Simulation summary

crystal; system; method; remark; ΔEr (each adsorbed species calculated separately) [eV]
acac* + NH3* → Hacac* + NH2* on Ru(0001); Hacac: acetylacetone (enol), acac: acetylacetonate; RPBE//rev-vdW-DF2; not checked against measurements; 0.47